Computed values

compound; system; functional; r_Al–C (bond formed during the reaction) [Å]; Al-C Mayer bond order (bond formed by the reaction)
intermediate of the gas-phase ligand exchange Rh(CH2CHCHCH2)Cp + Al(CH3)3 → Rh(CH2CHCHCH2)(CH3) + Al(CH3)2Cp; singlet state, after bond formation but before bond cleavage; ωB97X-D3(BJ); 2.15; 0.76
an intermediate of the gas-phase ligand exchange Mo(CH2CHCH2)Cp(CO)2 + AlH3 → MoH(CH2CHCH2)(CO)2 + AlH2Cp; singlet, with both the old and the new bonds; ωB97X-D3(BJ); 2.04; 1.05